dimerized (100) face of Si₀.₅Ge₀.₅, each dimer carrying OH on its silicon atom and H on its germanium atom, with the OH groups zigzagging from side to side along the row, surface O atom (bonded to Si, and to In of the adsorbate; level with the adsorbate-free surface's top heavy atom) beside the adsorbed product of the step O-H* + InMe3 → O-InMe2* + CH4, adsorption density 0.82 nm⁻²; r²SCAN on r²SCAN+rVV10 geometries (remark: one random arrangement of the alloy; the product may have lower forms); ground-state Bader charge of O: -1.49 e; Bader charge of O with the core hole (hole charge included): -0.89 e
hydroxylated hexagonal La2O3(0001), with 10.0 OH per nm², surface O atom (bonded to 3 La, and to Al of the adsorbate; 0.7 Å below the adsorbate-free surface's top heavy atom) beside the adsorbed product of the step O-H* + AlMe2(OiPr) → O-AlMe(OiPr)* + CH4, coverage 0.83 per nm²; r²SCAN on r²SCAN+rVV10 geometries (remark: one of several forms of this termination; the surface is metastable, as it has a lower form; the product may have lower forms; a little less sure, as it converged slowly); Bader charge of O with the core hole (hole charge included): -0.90 e
hydroxylated α-Al₂O₃(0001) surface with 15.3 bridging OH groups per nm², O atom (in C4H10O2Sb; bonded to C and Sb; accepting an H bond from O; one of 2 alike) of the adsorbed product of the step O-H* + Sb(OEt)3 → O-Sb(OEt)2* + EtOH, adsorption density 0.73 nm⁻²; r²SCAN on r²SCAN+rVV10 geometries (remark: the product may have lower forms); ground-state Bader charge of O: -1.22 e; spread of the O 1s initial-state shifts across like atoms (highest minus lowest): 0.17 eV
hydroxylated monoclinic HfO2(-111), with 2.3 terminal OH and 2.3 bridging OH per nm², surface O atom (bonded to Hf, and to P of the adsorbate; 0.1 Å above the adsorbate-free surface's top heavy atom) beside reacted PCl3 (split into Cl2P (on Hf and O) and Cl (on Hf)), coverage 0.76 per nm²; r²SCAN on r²SCAN+rVV10 geometries (remark: other products may be lower); ground-state Bader charge of O: -1.46 e; Bader charge of O with the core hole (hole charge included): -0.87 e
hydroxylated (111)-oriented MgO slab with 13.1 bridged OH groups per nm², surface O atom (bonded to W of the adsorbate; accepting an H bond from O; 2.6 Å above the adsorbate-free surface's top heavy atom) beside reacted WF6 (split into F5OW (with O from the slab, with no bond to the surface) and F (on Mg)), adsorption density 1.09 nm⁻²; r²SCAN on r²SCAN+rVV10 geometries (remark: other products may be lower); ground-state Bader charge of O: -0.93 e; Bader charge of O with the core hole (hole charge included): -0.58 e
clean (101̄0) surface of wurtzite ZnO, surface O atom (bonded to 3 Zn, and to Mo of the adsorbate; 0.1 Å above the adsorbate-free surface's top heavy atom) beside intact adsorbed MoO2Cl2, adsorption density 0.75 nm⁻²; r²SCAN on r²SCAN+rVV10 geometries (remark: partly dissociated, with a bond stretched by over 18%; at best metastable, as a reacted form is lower); ground-state Bader charge of O: -1.19 e; Bader charge of O with the core hole (hole charge included): -0.78 e
bare Al(111), O atom (in C11H10Co2O5; bonded to C; one of 5 alike) of the adsorbed product of the step CCTBA → CO* + C11H10Co2O5* (CCTBA dissociates at its Co-C bond), coverage 0.91 per nm²; r²SCAN on r²SCAN+rVV10 geometries (remark: the product may have lower forms); ground-state Bader charge of O: -1.20 e; Bader charge of O with the core hole (hole charge included): -0.76 e; adsorbate's uptake of Bader electrons in response to core ionisation (overstates the charge transfer): 0.82; spread of the O 1s initial-state shifts across like atoms (highest minus lowest): 0.81 eV
one oxygen atom introduced into the amorphous TiN structure, one cell, ground-state site, nearby Ti at 1.94, 1.94 and 2.01 Å; r²SCAN (remark: a most stable site has a host atom moved to another place, and a lower one may have been missed; a learned potential made the glass); AIM charge of O: -1.29 e; O partial volume (approx.): 1.1 Å³; max. displacement u_max of the host atoms (reached by Ti): 3.98 angstrom
hydroxylated β-Ga₂O₃(010) surface with 5.8 terminal and 5.8 bridging OH groups per nm², surface O atom (bonded to H and Ga, and to Ga of the adsorbate; 0.3 Å below the adsorbate-free surface's top heavy atom) beside the adsorbed product of the step O-GaMe2* + O3 → O-GaMe(OOOMe)* (earlier: GaMe3 binds at O-H and loses Me as CH4), adsorption density 0.73 nm⁻²; r²SCAN on r²SCAN+rVV10 geometries (remark: the product may have lower forms); ground-state Bader charge of O: -1.32 e; Bader charge of O with the core hole (hole charge included): -0.82 e
bare Ir(111), O atom (bonded to 3 Ir of the surface; one of 2 alike) of the adsorbed product of the step O2 → O* + O* (O2 dissociates at its O-O bond), coverage 0.98 per nm²; r²SCAN on r²SCAN+rVV10 geometries (remark: the product may have lower forms); ground-state Bader charge of O: -0.76 e; Bader charge of O with the core hole (hole charge included): -0.62 e; adsorbate's uptake of Bader electrons in response to core ionisation (overstates the charge transfer): 0.86
monoclinic ZrO₂, pair made of a Ge-for-Zr substitution and a Nb-for-Zr substitution, defect charge of -1; r²SCAN; mean QTAIM charge q(O) of 2 atoms 3.0 Å from the centre of the defect: -1.32 e; Bader partial charge q on one oxygen atom lying 3.1 Å from the defect center: -1.24 e; Bader partial charge q on one oxygen atom lying 3.3 Å from the defect center: -1.32 e; Bader partial charge q on one oxygen atom lying 3.8 Å from the defect center: -1.28 e; mean QTAIM charge q(O) of 2 atoms 3.9 Å from the centre of the defect: -1.31 e; Bader partial charge q on one zirconium atom lying 4.3 Å from the defect center: 2.66 e
OH/H-terminated Si(100)-(2×1) (one of each per dimer, all OH on the same side of the dimer row), surface O atom (bonded to H and Si, and to Nb of the adsorbate; donating an H bond to O; 0.1 Å below the adsorbate-free surface's top heavy atom) beside intact adsorbed NbCl5, adsorption density 0.85 nm⁻²; r²SCAN on r²SCAN+rVV10 geometries (remark: the surface is metastable, as it has a lower form); ground-state Bader charge of O: -1.48 e; Bader charge of O with the core hole (hole charge included): -0.98 e
4H-SiC in P63mc, Cl on C's site next to interstitial O, 4H polytype, charge +3, on the C site with 4 Si at 1.88 to 1.90 Å, atom: O with 1 C at 1.43 Å and 1 Si at 1.62 Å, part of the defect; r²SCAN; ground-state Bader charge of O: -1.40 e
a-Al₂O₃ between two TaN(001) contacts, O atom (bonded to 4 Al at 1.87 to 2.10 Å; 5.4 Å into the amorphous Al2O3 from the electrode's outer plane) in a stack; r²SCAN (remark: one small model of the interface; the stack has a lower, rebuilt form); ground-state Bader charge of O: -1.73 e; electron gain on the core-hole atom in bands within about 1 eV of the Fermi level: 0.00
Si2N2O in Cmc21, Al on Si's site next to O on N's site, charge 0, atom: O with 2 Si at 1.72 to 1.73 Å and 1 Al at 1.88 Å, part of the defect; r²SCAN; ground-state Bader charge of O: -1.68 e; Bader charge difference Δq of O (defective minus pristine crystal): -0.04 e
bare Co(0001), O atom (bonded to C, and to 3 Co of the surface) of intact adsorbed acetone, coverage 1.19 per nm²; r²SCAN on r²SCAN+rVV10 geometries; ground-state Bader charge of O: -1.13 e; Bader charge of O with the core hole (hole charge included): -0.75 e; adsorbate's uptake of Bader electrons in response to core ionisation (overstates the charge transfer): 0.77